DFT results

We ran DFT (r2SCAN) on the (111) surface of Ni3Al7 (Im-3m) (ending in Al over Ni3Al3) and found that its work function Φ is 4.2 eV.

We ran DD-RSH-CAM on magnesium substituting for lithium (Mg(Li)) in trigonal Li2Pt(IO3)6 (P3) (site at 0 0 0, multiplicity 1, Wyckoff letter a) and found that its (+/0) CTL above the VBM is 2.86 eV, its (+/0) CTL below the CBM is 2.05 eV, its (0/-) CTL above the VBM is 3.52 eV and its (0/-) CTL below the CBM is 1.39 eV.

When carbon substituting for oxygen (C(O)) in rhombohedral Ti3W(PO4)6 (R3) (on the 9b lattice site at 0.18, 0.72, 0.83) is calculated with hybrid DFT (HSE06) (remark: further charges may be stable), the (+/0) CTL above the VBM is 2.97 eV, the (+/0) CTL below the CBM is 0.96 eV, the (0/-) CTL above the VBM is 3.57 eV and the (0/-) CTL below the CBM is 0.36 eV.

We ran r2SCAN+rVV10 with HSE06 band edges on Nb on Hf's site in Hf2TeS6 (C2/m) (remark: further charges may be stable) and found that its number of unpaired spins in charge state +1 is 0.00, its number of unpaired spins in charge state 0 is 1 and its number of unpaired spins in charge state -1 is 2.

We ran DFT (r2SCAN) on the (01-18) surface of rhombohedral MnNi4Ga3 (R-3m) (top layer MnNi4Ga3, then MnNi4Ga3) and found that its specific surface energy is 1.4 J/m^2.

When the (10-11) surface of trigonal As2Se3 (P-3m1) (top layer As, then 3 Se, from the bulk band edges) is calculated with hybrid DFT (HSE06), the conduction band minimum below the vacuum level is 4.3 eV.

We ran DFT (r2SCAN) on a neutral vacant cobalt site (Va(Co)) in orthorhombic MnCoP (Pnma) (Co-rich chemical potentials) and found that its E_f is 1.3 eV.

We ran hybrid DFT (HSE06) on arsenic diffusing interstitially in In2O3 (bixbyite, charge state +3) (remark: this method missed its lab check) and found that its energy barrier for migration in three dimensions is 1.66 eV.

We ran DFT (r2SCAN) on the (001) surface of tetragonal Mg2Au3Zn (P4/mmm) (top layer Au, then Mg, Au and Mg) and found that its work function Φ is 4.7 eV.

We ran DFT (r2SCAN) on the (101) surface of tetragonal SnF4 (I41/amd) (top layer F, then F and 2 F) and found that its F surface-atom displacement along the outward normal, referenced to the slab center is 0.34 Å.

When interstitial H in Au3SbS3 (R3c) is calculated with r2SCAN with HSE06 band edges, the ZPL (h⁺ capture at q = 0) is 1.46 eV, the E_rel (h⁺ capture at q = 0) is 0.17 eV, the ⟨ħω⟩ (h⁺ capture, initial q = 0) is 27 meV, the classical barrier height Eb for nonradiative h⁺ capture at q = 0 is 2.44 eV, the luminescence peak if a centre of charge 0 captures a hole radiatively is 1.29 eV and the PL FWHM (300 K, hole capture, initial charge 0) is 0.23 eV.

When the (001) surface of tetragonal YCoNiSi2 (I-4m2) (top layer Si, then CoNi and, on the other side, top layer Y, then Si) is calculated with DFT (r2SCAN), the mean E_surf is 1.86 J/m^2 and the mean tensile surface stress averaged over in-plane directions is 0.6 N/m.

When palladium diffusing interstitially in BN (zinc-blende, charge state +2, unpaired electrons: 2) is calculated with DFT (r2SCAN) (remark: If the spin changes on the way, to 0 unpaired electrons, the barrier in r2SCAN could be as low as 2.29 eV; In HSE06 the form with 0 unpaired electrons is 0.10 eV lower, and its own barrier is 2.36 eV; this method missed its lab check), the energy barrier for migration in three dimensions is 2.39 eV.

We ran DFT (r2SCAN) on the (0001) surface of hexagonal TmAuIn (P-62m) (top layer Au2In3, then Tm3Au and, on the other side, top layer Tm3Au, then Au2In3) and found that its mean E_surf is 1.31 J/m^2 and its mean tensile surface stress averaged over in-plane directions is 1.3 N/m.

When the (11-1) surface of monoclinic Ca7NbSi4O17F (Pc) (top layer a half layer of O, then Ca, from the bulk band edges) is calculated with hybrid DFT (HSE06), the IP is 7.0 eV.

We ran hybrid DFT (HSE06) on a tungsten–phosphorus defect pair (W(Mo)–P(S)) in molybdenite (MoS2) (P63/mmc) (remark: shallow levels aren't counted) and found that its most favorable charge state for all EF from VBM to CBM is -1 e.

We ran DD-RSH-CAM on nickel substituting for silicon (Ni(Si)) in 3C-SiC (F-43m) and found that its luminescence band width at 300 K for capture of an electron by the defect with charge 0 is 0.33 eV.

When a dilute B solute on Si's site in orthorhombic TiNiSi (Pnma) is calculated with DFT (r2SCAN), the solution energy referenced to the solute chemical potential at saturation is 0.75 eV and the relaxation volume ΔV_rel is -7.3 Å³ per solute atom.

When a vacancy–tantalum defect pair (Va(Hf)–Ta(Hf)) in monoclinic HfZrO4 (Pc) (ordered alloy) is calculated with hybrid DFT (HSE06) (remark: Ta_Hf–v_Hf(-5) may not be converged), the M_tot (q = -5) is 0 μB.

We ran DFT (r2SCAN) on the (30-1) surface of LaY3S6 (P21/m) (ending in S over 2 S, from the bulk band edges) and found that its conduction band minimum below the vacuum level is 4.8 eV.

When the (101) surface of orthorhombic Na2Mg2NiH6 (Pnma) (top layer Na, then 2 H (out of NaH2), Na, Na (out of NaH2) and NaH3) is calculated with DFT (r2SCAN), the specific surface energy is 0.5 J/m^2.

We ran r2SCAN with HSE06 band edges on chlorine substituting for oxygen (Cl(O)) in X1-Lu2SiO5 (Wyckoff 4e, fractional coordinates (0.29, 0.06, 0.3), defect formation energy minimized over allowed chemical potentials) and found that its defect formation energy of the +1 charge state for EF at the valence band edge is -1.11 eV, its defect formation energy of the 0 charge state for EF at the valence band edge is 4.24 eV and its defect formation energy of the -1 charge state for EF at the valence band edge is 8.71 eV.

When the (001) surface of NbP (I41md) (ending in P over Nb and, on the other side, ending in Nb over P) is calculated with DFT (r2SCAN), the mean E_surf is 2.40 J/m^2 and the mean tensile surface stress averaged over in-plane directions is 1.6 N/m.

When a neutral vacant oxygen site (Va(O)) in monoclinic Al2Ge2O7 (C2/c) (Wyckoff 4e, x = 0, y = 0.67, z = 0.25, oxygen-rich growth conditions) is calculated with DFT (r2SCAN), the defect formation energy without geometry optimisation is 4.37 eV and the Δμ_tot is 0.0 μB.

We ran r2SCAN with HSE06 band edges on fluorine substituting for oxygen (F(O)) in rhombohedral Li8PbO6 (R-3) and found that its (+/0) CTL above the VBM is 3.21 eV, its (+/0) CTL below the CBM is 0.87 eV, its (0/-) CTL above the VBM is 3.40 eV and its (0/-) CTL below the CBM is 0.69 eV.

We ran r2SCAN+rVV10 on a chemically disordered alloy of WTeSe (P63/mmc) and found that its mean nearest-neighbor W–Te bond distance is 2.72 Å and its mean nearest-neighbor W–Se bond distance is 2.54 Å.

We ran r2SCAN+rVV10 on the (001) surface of triclinic ZnInAlTe3Se (P1) (top layer a half layer of In, then 2 Te, from the bulk band edges) and found that its conduction band minimum below the vacuum level is 3.5 eV.

When a sulfur–beryllium defect pair (S(N)–Be(Al)) in wurtzite AlN (P63mc) is calculated with DFT (r2SCAN), the complex binding energy (energy cost of separating the pair) for Be(Al)^{×} + S(N)^{•} → (Be(Al)-S(N))^{•} is 0.78 eV and the complex binding energy (energy cost of separating the pair) for Be(Al)′ + S(N)^{•} → (Be(Al)-S(N))^{×} is 1.47 eV.

We ran DFT (r2SCAN) on the (101) surface of tetragonal SrAu2Si2 (I4/mmm) (top layer a half layer of Sr, then Au) and found that its Sr surface-atom displacement along the outward normal, referenced to the slab center is -0.09 Å.

When a vacant boron site (Va(B)) in tetragonal B2CS (I-42d) (in the growth regime where the defect forms most readily) is calculated with r2SCAN with HSE06 band edges, the defect formation energy of the +3 charge state for EF at the valence band edge is 3.57 eV, the defect formation energy of the +2 charge state for EF at the valence band edge is 3.52 eV, the defect formation energy of the +1 charge state for EF at the valence band edge is 3.11 eV, the defect formation energy of the 0 charge state for EF at the valence band edge is 3.24 eV, the defect formation energy of the -1 charge state for EF at the valence band edge is 3.90 eV and the defect formation energy of the -2 charge state for EF at the valence band edge is 6.16 eV.

We ran r2SCAN with HSE06 band edges on calcium on the titanium site (Ca(Ti)) in trigonal CaTiTeO6 (P312) (in the growth regime where the defect forms most readily) (remark: further charges may be stable) and found that its ΔHf (EF = E_VBM + Eg/2) is 4.19 eV.

When P on Si's site next to Ti on Si's site in β-Si3N4 (P63/m) is calculated with hybrid DFT (HSE06), the metastable (0/-) CTL above the VBM is 4.63 eV, the metastable (0/-) CTL below the CBM is 1.15 eV, the metastable (-/2-) CTL above the VBM is 4.15 eV and the metastable (-/2-) CTL below the CBM is 1.63 eV.